Computed values

Formula, Case, Functional, Remark, Adsorption energy prior to reaction (negative values indicate binding) [eV], Overall reaction energy ΔE (isolated reactants → isolated products) [eV], "Reaction energy ΔE at the best site sampled, with reactants and products at infinite separation [eV]", E(adsorbed products before desorption) − E(separated reactants) [eV], Energy change on desorption of the product molecule (adsorbed → gas) [eV]
α-cristobalite SiO2(101) with 4.9 single silanols per nm², "reaction O-B(OEt)2* + H2O → O-B(OH)(OEt)* + EtOH (co-reactant's ligand exchange; following O-H* + B(OEt)3 → O-B(OEt)2* + EtOH; the grafted B is bonded to one O of the surface), 1.63 nm² cell", HSE06-D3(BJ)//r2SCAN+rVV10, not checked against measurements, -0.73, 0.26, 0.10, -0.59, 0.85